At the DD-r2SCAN level, W_In in InGaZnO4 (IGZO) (P2/m) (ordered-cation cell, In site, coordination number 6 (O), d_avg = 2.19 Å, M = 0 μB (q = +3), M = 1 μB (q = +2)) (remark: such barriers missed their lab check, and real ones can be far lower) shows a Marcus-theory energy barrier to electron capture, initial charge +3 of 0.03 eV, a classical hole capture barrier at charge +2 from the configuration coordinate diagram of 0.87 eV and a Marcus barrier for hole capture in charge state +2 of 0.33 eV.

At the HSE06 level, the (V_N–H_i) defect complex in wurtzite gallium nitride (P6_3mc) (total magnetic moment 1 μB for q = +1 and 0 μB for q = 0) (remark: one charge is never the lowest (negative U); such barriers missed their lab check, and real ones can be far lower) shows a Marcus-theory energy barrier to electron capture, initial charge +1 of 0.00 eV, a classical hole capture barrier at charge 0 from the configuration coordinate diagram of 0.39 eV and a Marcus barrier for hole capture in charge state 0 of 0.23 eV.

At the HSE06 level, Pb_Si in α-quartz silica (P3_221) (total magnetic moment 1 μB for q = -1 and 0 μB for q = -2) (remark: one vibration describes it poorly; such barriers missed their lab check, and real ones can be far lower) shows a Marcus barrier for hole capture in charge state -2 of 1.35 eV.

According to DD-r2SCAN, Pt on Si's site next to interstitial Na in diamond cubic Si (Fd-3m) (net spin 0 μB at charge +1 and 1 μB at charge 0) (remark: the spin is unsure; the carrier changes its orbital on the way; such barriers missed their lab check, and real ones can be far lower) has a Marcus-theory energy barrier to electron capture, initial charge +1 of 0.46 eV.

According to HSE06, Ir on Si's site in 4H-SiC (P63mc) (on the hexagonal site of Si, net spin 0 μB at charge +1 and 1 μB at charge 0) (remark: such barriers missed their lab check, and real ones can be far lower) has a Marcus-theory energy barrier to electron capture, initial charge +1 of 0.95 eV, a classical hole capture barrier at charge 0 from the configuration coordinate diagram of 2.04 eV and a Marcus barrier for hole capture in charge state 0 of 1.79 eV.

According to DD-r2SCAN, Pd on Hf's site in monoclinic HfO2 (P21/c) (net spin 1 μB at charge -3 and 0 μB at charge -4) (remark: it has rearranged away from the named sites; a lower electronic state was found; one vibration describes it poorly; the host also self-traps holes; such barriers missed their lab check, and real ones can be far lower) has a Marcus barrier for hole capture in charge state -4 of 1.45 eV.

At the r2SCAN level, V_Si in zircon-type hafnium silicate (total magnetic moment 2 μB for q = 0 and 1 μB for q = -1) (remark: the same atoms are lower as another defect; such barriers missed their lab check, and real ones can be far lower) shows a Marcus-theory energy barrier to electron capture, initial charge 0 of 1.78 eV and a Marcus barrier for hole capture in charge state -1 of 0.02 eV.

At the HISS level, Ga_C in cubic diamond (carbon) (total magnetic moment 1 μB for q = 0 and 0 μB for q = -1) (remark: such barriers missed their lab check, and real ones can be far lower) shows a Marcus barrier for hole capture in charge state -1 of 0.73 eV.